Calculated properties

The reaction C2H3O2* + H2 → AcOH + H* at a full inhibitor layer of acetic acid (bound by AcOH → C2H3O2* + ½ H2; 5.6 per nm²) on TiN(100) (clean surface) (cell footprint 1.78 nm²) was studied in r2SCAN+rVV10 (remark: this method missed its lab check on layers' densities and losses; a lower path may exist; the saddle may be that of another motion; the top comes before the co-reactant splits), where its ΔE‡ (from the adsorbed state) equals 1.22 eV and its E_TS relative to the separated reactants equals 1.11 eV.

Within transition-state theory on optB88-vdW//r2SCAN+rVV10, tricarbonyl(trimethylenemethane)ruthenium adsorbed on a full inhibitor layer of (dimethylamino)trimethylsilane (bound by SiMe3(NMe2) → SiC5H14N* + ½ H2; 1.9 per nm²) on bare Cu(110) (1.08 nm² cell, gas at 10 Pa) (remark: not checked against measurements; with estimated vibrations) is found to have a log10(equilibrium coverage) of the molecularly adsorbed species at 250 °C, as a fraction of sites and with reactions neglected of -6.6.

The reaction MoCl5 → MoCl4* + Cl* at a full inhibitor layer of acetylacetone (enol) (bound by Hacac + OH* → C5H7O2* + H2O; 3.3 per nm²), less one molecule per cell, on amorphous HfO2 with 6.7 OH per nm² (1.19 nm² cell, gas at 10 Pa) was studied in transition-state theory on r2SCAN+rVV10 (remark: not checked against measurements; from a constrained structure, not a true saddle; one patch of a glass that a learned potential made; other bonds change too; the inhibitors move aside, over an unknown barrier; the product can fall back, so it assumes a further step that takes 1 s; the top may be a constrained point on the way into the layer; with estimated vibrations), where its log10(net TOF / s⁻¹) at 250 °C, without competing reactions equals 3.0 and its log10(net TOF / s⁻¹) at 400 °C, without competing reactions equals -0.5.

Within r2SCAN+rVV10, the reaction O-H* + Hf(NMe2)4 → O-Hf(NMe2)3* + HNMe2 (Hf(NMe2)4 = tetrakis(dimethylamido)hafnium) at a full inhibitor layer of pyridine (bound by pyridine → C5H4N* + H*; 2.0 per nm²) on amorphous MoO₃ with 4.1 × 10¹⁴ OH/cm² (model of Mo native oxide) (cell footprint 1.46 nm²) (remark: not checked against measurements; a structure isn't fully relaxed; its electronic state is in doubt; one patch of a glass that a learned potential made) is found to have a reaction energy before product desorption, relative to the separated reactants of -2.20 eV.

Within RPBE//r2SCAN+rVV10, the reaction C4H9S* → C4H9* + S* at a full inhibitor layer of butanethiol (bound by BuSH → C4H9S* + H*; 2.5 per nm²) on TiC(100) (clean surface) (cell footprint 1.21 nm²) (remark: r2SCAN+rVV10 missed its lab check on layers' densities and losses; a product that is written as adsorbed lies loose; the products may lie far above their lowest places) is found to have a reaction energy with products adsorbed of 0.66 eV.

Within HSE06-D3(BJ)//r2SCAN+rVV10, the reaction O-[C3H9Si]* + Hf(NMe2)4 → O-Hf(NMe2)3* + [C3H9Si]NMe2 (Hf(NMe2)4 = tetrakis(dimethylamido)hafnium) at a full inhibitor layer of (dimethylamino)trimethylsilane (bound by SiMe3(NMe2) + H* → SiC3H9* + C2H7N; 3.3 per nm²), less one molecule per cell, on OH/H-terminated Si₀.₅Ge₀.₅(100) (Si-OH and Ge-H on every dimer, alternating from side to side along the row) (cell footprint 1.22 nm²) (remark: not checked against measurements; one random arrangement of the alloy) is found to have a reaction energy before product desorption, relative to the separated reactants of 0.50 eV and a reaction energy from the separated reactants to the separated products of -0.33 eV.

An inhibitor layer of aniline (bound by aniline + OH* → C6H6N* + H2O) on GaN(0001) surface terminated by OH on three quarters of the top Ga and by H₂O on the remaining quarter (1.05 nm² supercell, coverage of 1.0 molecules/nm²) was studied in r2SCAN+rVV10 (remark: sensitive to the site; some protons have moved; the slab has a lower form; this layer may not form), where its average N-Ga distance in the surface bonds equals 2.07 angstrom, its average Bader charge on each molecule's largest adsorbed fragment equals 0.14 e and its dipole moment change per cell with respect to the uninhibited surface (positive end outward = positive) equals 0.13 e Å.

The reaction Ru(C5H5)(CO)2* + H2 → RuH(C5H5)(CO)2* + H* (with that H on an atom that held the fragment, and then RuC7H6O2 leaves to the gas) on a-Ta₂O₅, 4.7 OH·nm⁻², with O-Ru(C₅H₅)(CO)₂* from CpRu(CO)2Et (O-H* + RuCpEt(CO)2 → O-Ru(C₅H₅)(CO)₂* + C₂H₆) (at a gas pressure of 10 Pa, in a 1.27 nm² simulation cell) was studied in transition-state theory on r2SCAN+rVV10 (remark: not checked against measurements; an upper limit; one patch of a glass that a learned potential made; the slab has a lower form), where its log10(net TOF / s⁻¹) at 150 °C, without competing reactions equals -11.6, its log10(net TOF / s⁻¹) at 250 °C, without competing reactions equals -8.7, its log10(net TOF / s⁻¹) at 350 °C, without competing reactions equals -6.7 and its log10(net TOF / s⁻¹) at 450 °C, without competing reactions equals -5.3.

The reaction Ru(cymene)(chd·H)* + H2 → Ru(chd·H)(H2)* + cymene on β-Si3N4(0001) with 6.0 OH and 6.0 NH per nm², carrying the product of O-H* + Ru(cymene)(chd) → O-Ru(cymene)(chd·H)* (1.50 nm² cell) was studied in ωB97M-V//r2SCAN+rVV10 (remark: not checked against measurements; the slab has a lower form), where its reaction energy from the separated reactants to the separated products equals 1.28 eV.

Within transition-state theory on optB88-vdW//r2SCAN+rVV10, the reaction C5H14NSi* → CH3* + C4H11NSi* at a full inhibitor layer of (dimethylamino)trimethylsilane (bound by SiMe3(NMe2) → SiC5H14N* + H*; 2.7 per nm²) on bare CoSi₂(111) slab with a Si-Co-Si top trilayer (cell footprint 1.10 nm²) (remark: r2SCAN+rVV10 missed its lab check on layers' densities and losses; the products may lie far above their lowest places; with estimated vibrations) is found to have a common logarithm of the rate coefficient for the reverse process (per second) at 250 °C of -7.6.

The reaction C2H5S* + H2O → C2H6S + OH* at a full inhibitor layer of diethyl sulfide (bound by Et2S → C2H5S* + C2H5*; 2.7 per nm²) on bare W(110) (1.48 nm² cell, gas at 10 Pa) was studied in transition-state theory on r2SCAN+rVV10 (remark: this method missed its lab check on layers' densities and losses; the reference surface relaxed to a lower form), where its Arrhenius parameter E_a for the rate constant from the adsorbed state at 250 °C equals 0.59 eV, its log10 of the prefactor of the reaction from the adsorbed state in s⁻¹ at 250 °C equals 10.7, its decadic logarithm of the rate coefficient in s⁻¹ for reaction out of the adsorbed state at 250 °C equals 5.0, its common logarithm of the rate coefficient for the reverse process (per second) at 250 °C equals 10.9, its E_a for desorption of the gaseous product (Arrhenius, 250 °C) equals 1.63 eV and its log10 of the pre-exponential of the product desorption step in s⁻¹ at 250 °C equals 18.4.

Within transition-state theory on optB88-vdW//r2SCAN+rVV10, the reaction Mo(CO)3(cht·H)* + H2 → MoH(CO)3* + cht·H2 on a-TiO₂ (4.1 OH nm⁻²) bearing O-Mo(CO)₃(cht·H)* from O-H* + Mo(cht)(CO)₃ → O-Mo(CO)₃(cht·H)* (at a gas pressure of 10 Pa, in a 1.46 nm² simulation cell) (remark: not checked against measurements; one patch of a glass that a learned potential made; with estimated vibrations) is found to have a log10(net TOF / s⁻¹) at 150 °C, without competing reactions of -9.9, a log10(net TOF / s⁻¹) at 250 °C, without competing reactions of -7.5, a log10(net TOF / s⁻¹) at 350 °C, without competing reactions of -5.9 and a log10(net TOF / s⁻¹) at 450 °C, without competing reactions of -4.7.

Within ωB97M-V//r2SCAN+rVV10, the reaction O-[C3H9Si]* + AlH3(NMe3) → O-AlH2(NMe3)* + [C3H9Si]H (AlH3(NMe3) = trihydrido(trimethylamine)aluminium) at a full inhibitor layer of (dimethylamino)trimethylsilane (bound by SiMe3(NMe2) + H* → SiC3H9* + C2H7N; 2.8 per nm²), less one molecule per cell, on amorphous SiO2 with 4.1 OH per nm² (1.45 nm² cell) (remark: not checked against measurements; one patch of a glass that a learned potential made; the slab has a lower form) is found to have a reaction energy before product desorption, relative to the separated reactants of -1.01 eV and a reaction energy from the separated reactants to the separated products of -0.40 eV.

Within transition-state theory on r2SCAN+rVV10, HfCl4 adsorbed on a full inhibitor layer of butanethiol (bound by BuSH + OH* → C4H9S* + H2O; 5.7 per nm²), less one molecule per cell, on (0001) surface of wurtzite CoO bearing 5.7 bridging OH groups per square nanometre, representing cobalt native oxide (at a gas pressure of 10 Pa, in a 1.40 nm² simulation cell) (remark: not checked against measurements; with estimated vibrations) is found to have a log10(equilibrium coverage) of the molecularly adsorbed species at 250 °C, as a fraction of sites and with reactions neglected of -4.3.

The reaction Ru(PhEt)(Et-chd) → Ru(PhEt)* + Et-chd (Ru(PhEt)(Et-chd) = (1-ethyl-1,4-cyclohexadiene)(ethylbenzene)ruthenium) on amorphous WO₃ with 4.1 OH/nm² (model of the native oxide on W) (at a gas pressure of 10 Pa, in a 1.46 nm² simulation cell) was studied in transition-state theory on rev-vdW-DF2//r2SCAN+rVV10 (remark: this method missed its lab check on sticking probabilities; a lower path may exist; an electron probably moves on adsorption; an upper limit; crowded by its periodic images; from a constrained structure, not a true saddle; one patch of a glass that a learned potential made; the adsorbed molecule is an ion; with estimated vibrations), where its Arrhenius parameter E_a for the rate constant from the adsorbed state at 250 °C equals 1.06 eV and its decadic logarithm of the rate coefficient in s⁻¹ for reaction out of the adsorbed state at 250 °C equals 2.2.

Within r2SCAN+rVV10, the reaction Ru(dmbd)(CO)3 → Ru(dmbd)(CO)2* + CO (Ru(dmbd)(CO)3 = tricarbonyl(2,3-dimethylbutadiene)ruthenium) on bare amorphous Al2O3 (1.11 nm² cell) (remark: not checked against measurements; one patch of a glass that a learned potential made) is found to have a reaction energy before product desorption, relative to the separated reactants of -0.23 eV and a reaction energy from the separated reactants to the separated products of 0.14 eV.